First-principles data

wurtzite GaN [P63mc], Li on Ga's site next to S on N's site, in its lowest form at each charge | r2SCAN (remark: not checked against measurements) | lowest eigenvalue of the elastic dipole tensor in charge state 0 (positive for lattice expansion): 11.5 eV | second-largest principal component of the elastic dipole tensor for charge state 0 (positive if the defect expands the lattice): 13.1 eV | maximum eigenvalue of the elastic dipole tensor P$_{ij}$ for q = 0 (positive = expansive): 16.1 eV
θ-TaN [P$\bar{6}$m2, No. 187], Ta vacancy neighboring Co replacing Ta ($\mathrm{V_{Ta}}$–$\mathrm{Co_{Ta}}$), in the lowest-lying minimum on its diffusion path | PBEsol (remark: a rival form or path lies close; a doubtful electronic state; not checked against measurements) | algebraically smallest eigenvalue of P$_{ij}$, the elastic dipole tensor (positive if the crystal expands): -32.9 eV | intermediate principal elastic dipole component (sign convention: positive = expansive): -9.4 eV | largest principal value of the elastic dipole tensor (positive for lattice expansion): -6.3 eV
monoclinic HfO2 [P21/c], La on Hf's site next to interstitial H, in its lowest form at each charge | DD-r²SCAN (remark: not checked against measurements) | lowest eigenvalue of the elastic dipole tensor in charge state -2, with the Fermi level at the VBM (positive for lattice expansion): 17.6 eV | median eigenvalue of P$_{ij}$ for q = -2 and E$_F$ = E$_v$ (positive = lattice expansion): 19.8 eV | maximum principal elastic dipole, charge -2, E$_F$ − E$_{VBM}$ = 0 (positive for expansion): 29.1 eV
InP, Mg replacing In neighboring Be replacing In ($\mathrm{Mg_{In}}$–$\mathrm{Be_{In}}$), ground-state structure at each charge state q | DD-r²SCAN (remark: the pair may not be bound) | lowest eigenvalue of the elastic dipole tensor in charge state -2, with the Fermi level at the VBM (positive for lattice expansion): -12.1 eV | median eigenvalue of P$_{ij}$ for q = -2 and E$_F$ = E$_v$ (positive = lattice expansion): -11.8 eV | maximum principal elastic dipole, charge -2, E$_F$ − E$_{VBM}$ = 0 (positive for expansion): -11.4 eV